{"compound": "Fm-3m Rh2P(100) on P4/mmm CoPt(001)", "method": "r²SCAN+rVV10", "interface separation energy [J/m2]": 5.56, "shortest distance across the interface [Å]": 2.57, "work function of Rh2P minus that of CoPt [eV]": 0.32}
{"compound": "olivine-structured BeAl2O4(101)–Ni(111) interface", "method": "r²SCAN+rVV10", "interfacial distance [Å]": 1.44}
{"compound": "tetragonal PdS(101) deposited on cubic FeSi(110)", "method": "r²SCAN+rVV10", "interface separation energy [J/m2]": 2.42, "shortest distance across the interface [Å]": 2.15, "interface dipole [eV]": -0.03}
{"compound": "orthorhombic TiSi(001)/hexagonal Sr3GaN3(0001)", "method": "r²SCAN+rVV10 with HSE06 band edges", "remark": "this method failed a lab check: a barrier's change between two metals on one substrate", "φBn [eV]": -0.51, "φBp [eV]": 1.93}
{"compound": "CuAlS2", "space_group": "I-42d", "method": "dielectric-dependent hybrid r²SCAN", "calculated fundamental gap including SOC [eV]": 3.46, "experiment": "CuAlS2 (chalcopyrite, I-42d): band gap 3.5 eV"}
{"compound": "Nb(110) on CaTiO3(001) (orthorhombic perovskite structure)", "method": "r²SCAN+rVV10", "remark": "this method failed a lab check: a work of adhesion's change between two substrates", "work of interfacial separation per unit area [J/m2]": 2.07, "effective work of adhesion min(W_sep, 2γ_metal) [J/m2]": 2.07, "wetting angle [°]": 99}
{"compound": "film of ErSb on InGaAs2(001)", "method": "r²SCAN with HSE06 band edges", "remark": "this method failed a lab check: a barrier's change between two contacts on one III–V crystal; this method failed a lab check: a barrier's change between two nitrides or other such compounds on Si or Ge; 4f levels left out", "φBn [eV]": -0.02, "φBp [eV]": 0.54}
{"compound": "cubic TiRu(100)/anti-Ruddlesden–Popper Ca4Bi2O(001)", "method": "r²SCAN+rVV10 with HSE06 band edges", "remark": "this method failed a lab check: a barrier's change between two metals on one substrate", "φBn [eV]": 0.52, "φBp [eV]": 0.40}
{"compound": "film of MoPt2Si3 on SiGe(110)", "method": "r²SCAN with HSE06 band edges", "remark": "this method failed its lab check", "φBn [eV]": 0.80, "φBp [eV]": 0.24}
{"compound": "film of Ru2B3 on AlGaN2(000-1)", "method": "DFT (r2SCAN)", "interface energy [J/m2]": 1.41}
{"compound": "rhombohedral RbErS2(10-14)/tetragonal ScPO4(110) heterojunction", "method": "r²SCAN+rVV10 with HSE06 band edges", "remark": "4f levels left out", "valence band offset ΔEv (positive if lower in ScPO4) [eV]": 3.31, "conduction band offset ΔEc (positive if lower in ScPO4) [eV]": -0.23}
{"compound": "film of crystalline ScTa on ZrO2, with 4.5 interfacial O atoms per nm²", "method": "DFT (r2SCAN)", "remark": "a learned potential made the glass", "work function of the separated electrode [eV]": 3.419, "W_sep (unrelaxed) [J/m2]": 4.445}
{"compound": "Ta-ended TaN(10−12) (tungsten carbide type)–Ag(111) interface", "method": "r²SCAN+rVV10", "work of interfacial separation per unit area [J/m2]": 2.69, "effective work of adhesion min(W_sep, 2γ_metal) [J/m2]": 2.48, "wetting angle [°]": 0, "interfacial distance [Å]": 2.16}
{"compound": "cubic AuZn(111) deposited on hexagonal MoSe2(0001)", "method": "r²SCAN+rVV10", "remark": "this method failed a lab check: work of separation", "interface separation energy [J/m2]": 0.67}
{"compound": "P-6m2 NbN(10-10) on P-6m2 TaN(10-10)", "method": "r²SCAN+rVV10", "shortest distance across the interface [Å]": 2.22}
{"compound": "SnTiO4 on a GaN substrate", "method": "dielectric-dependent PBE0", "remark": "a learned potential made the glass", "calculated band gap of the dielectric [eV]": 4.483}
{"compound": "amorphous SiO2/largely crystalline HfO2 with an oxide layer of 75% Ge and 25% Ta", "method": "DFT (r2SCAN)", "remark": "a learned potential made the glass", "Vt shift [V]": -0.209, "thickness increment Δt [Å]": 2.916, "(E − E_crystalline oxide) per cation [eV]": 0.336}
{"compound": "film of NbAl3 on AlGaAs2(110)", "method": "DFT (r2SCAN)", "interface energy [J/m2]": 1.32}
{"compound": "cubic TaC(100)/cubic Lu2Ti2O7(100)", "method": "r²SCAN+rVV10 with HSE06 band edges", "remark": "this method failed a lab check: a barrier's change between two metals on one substrate", "φBn [eV]": 0.42, "φBp [eV]": 3.85}
{"compound": "cubic Si(100) deposited on rhombohedral NaTmS2(10-14)", "method": "r²SCAN+rVV10", "interface separation energy [J/m2]": 1.23, "shortest distance across the interface [Å]": 2.27, "interface dipole [eV]": 1.90}
{"compound": "film of crystalline Ti3MoN4 on HfO2, with 2 interfacial O atoms per nm²", "method": "DFT (r2SCAN)", "remark": "a learned potential made the glass; this method failed its lab check", "effective work function [eV]": 4.409}
{"compound": "fcc Pd(111)/trigonal Se(10-10)", "method": "r²SCAN+rVV10 with HSE06 band edges", "remark": "this method failed a lab check: a barrier's change between two metals on one substrate", "φBn [eV]": 1.01, "φBp [eV]": 0.56}
{"compound": "As replacing Si at the interface between C49-TiSi2(010) and Si(001)", "system": "1.69×10¹⁴ per cm²", "method": "DFT (r2SCAN)", "remark": "an idealized interface; this method failed its lab check", "change in electron barrier height upon doping [eV]": 0.07}
{"compound": "W3Hf on amorphous HfSiO4", "method": "r²SCAN with HSE06 band edges", "remark": "a learned potential made the glass; doubtful", "φBp [eV]": 4.813}
{"compound": "tetragonal TaTe4(100) deposited on rhombohedral MoS2(0001)", "method": "r²SCAN+rVV10", "shortest distance across the interface [Å]": 3.40, "interface dipole [eV]": -0.16}
{"compound": "α-Pt2Si(112) deposited on trigonal Ge2Sb2Te5(0001)", "method": "r²SCAN+rVV10", "shortest distance across the interface [Å]": 2.77, "interface dipole [eV]": 0.89}
{"compound": "film of Nb3Ge on 3C-SiC(110)", "method": "r²SCAN with HSE06 band edges", "remark": "this method failed its lab check", "φBn [eV]": 0.30, "φBp [eV]": 1.92}
{"compound": "HfO2(001) (baddeleyite type)–Pt(001) interface", "method": "r²SCAN+rVV10", "remark": "this method failed a lab check: a work of adhesion's change between two substrates", "work of interfacial separation per unit area [J/m2]": 1.52, "effective work of adhesion min(W_sep, 2γ_metal) [J/m2]": 1.52, "wetting angle [°]": 113}
{"compound": "hexagonal WN(10-10) deposited on tetragonal KGa3(112)", "method": "r²SCAN+rVV10", "shortest distance across the interface [Å]": 2.03, "interface dipole [eV]": 1.59}
{"compound": "skutterudite IrAs3(110) deposited on cubic BeS(110)", "method": "r²SCAN+rVV10", "interface separation energy [J/m2]": 0.66, "shortest distance across the interface [Å]": 2.22, "interface dipole [eV]": -0.01}
{"compound": "amorphous SiO2/largely crystalline HfO2 with a mixed oxide layer of 50% Dy and 50% Ta", "method": "r²SCAN with HSE06's opening", "remark": "a learned potential made the glass; 4f levels left out", "calculated slab energy gap (Ec − Ev) [eV]": 4.818}
{"compound": "In(101) on MgF2(110) (rutile structure)", "method": "r²SCAN+rVV10", "remark": "this method failed a lab check: a work of adhesion's change between two substrates", "work of interfacial separation per unit area [J/m2]": 0.40, "effective work of adhesion min(W_sep, 2γ_metal) [J/m2]": 0.40, "wetting angle [°]": 103}